Calculated properties

Calculations on a (11-20)-oriented film of SrAu2AgAl2 (about 9 Å thick, with Cd for the outermost Ag) with HSE (remark: doubtful) yield a work function of 3.86 eV.
Calculations on the (11-20) facet of CoNi2InSb in P-6m2 (8.2 Å film) with HSE (remark: doubtful) yield a work function of 4.29 eV.
Calculations on the (010) facet of Sr5Ca2 in C2/m (8.7 Å film) with MGGAC yield a work function of 2.59 eV.
With HSE, we obtain for the (100) facet of HfTa2Ge2 in P4/mbm (10.4 Å film) a work function of 4.41 eV.